{"formula": "Ag2HgSnS4", "sg": "I-42m", "case": "+0.5% uniaxial strain along [001]", "xc": "HSE06", "theoretical bandgap energy [eV]": 1.0, "lab value": "unstrained Ag2HgSnS4 (orthorhombic): band gap 1.38 eV (298 K)"}
{"formula": "SnZr3O8", "sg": "P-43m", "xc": "HSE06", "theoretical bandgap energy [eV]": 5.8}
{"formula": "Sc2Sr3O6", "sg": "I4/mmm", "xc": "HSE06", "theoretical bandgap energy [eV]": 4.0}
{"formula": "RhIrCa", "sg": "Imma", "case": "on the lattice of SrIrRh", "xc": "WC", "theoretical bandgap energy [eV]": 0.0}
{"formula": "SiGe2", "sg": "C2221", "xc": "r2SCAN", "theoretical bandgap energy [eV]": 1.1}
{"formula": "La2SeS3", "sg": "Imm2", "xc": "PBEsol", "theoretical bandgap energy [eV]": 1.2}
{"formula": "ordered NbS1.25Se0.75", "sg": "P3m1", "xc": "PBEsol+DMFT", "theoretical bandgap energy [eV]": 0.0}
{"formula": "6H-SiC", "sg": "P63mc", "xc": "LDA+SOC", "theoretical bandgap energy [eV]": 2.0, "lab value": "band gap 2.9 eV (6H, 300 K, indirect)"}
{"formula": "B3N2P", "sg": "I-4m2", "case": "at 5 GPa", "xc": "r2SCAN", "theoretical bandgap energy [eV]": 1.6}
{"formula": "CsCl-type ZnY", "case": "at 0.5 GPa", "xc": "LDA+SOC", "theoretical bandgap energy [eV]": 0.0, "lab value": "ZnY (Pm-3m) at ambient pressure: band gap 0 eV (a metal, no gap)"}
{"formula": "ZrHfCa2P4", "sg": "P2/m", "xc": "LAK", "theoretical bandgap energy [eV]": 0.0}
{"formula": "manganese telluride", "sg": "Cmc21", "case": "+1.6% uniaxial strain along [100]", "xc": "HSE06", "theoretical bandgap energy [eV]": 3.0, "lab value": "unstrained MnTe (NiAs type, P63/mmc): band gap 1.3 eV"}
{"formula": "Al2InScN4", "sg": "C2/m", "xc": "GW (G0W0@r2SCAN)", "theoretical bandgap energy [eV]": 3.3}
{"formula": "Ga2CuAgSe4", "sg": "I-42m", "xc": "AM05+U", "theoretical bandgap energy [eV]": 0.0}
{"formula": "ordered Mg0.5Hg0.5Te", "sg": "P3m1", "case": "at 4 GPa", "xc": "PBEsol", "theoretical bandgap energy [eV]": 0.5}
{"formula": "Ga2ZnRh6Hf3", "sg": "Immm", "xc": "HSE12", "theoretical bandgap energy [eV]": 0.0}